1. the reaction MoO2Br2* + Si(CH3)3* → MoO2Br* + SiBr(CH3)3* on Mo(110): r2SCAN+rVV10//rev-vdW-DF2 (remark: this method puts whole depositions too far uphill) ΔE of reaction with adsorbates at infinite separation 1.69 eV
2. reaction Al(acac)(CH3)2* → Al(CH3)2* + acac* on Ru(0001), acac: acetylacetonate: RPBE//rev-vdW-DF2 (remark: this method puts whole depositions too far uphill; a pose with a barely broken bond is lower) ΔE of reaction with adsorbates at infinite separation 0.50 eV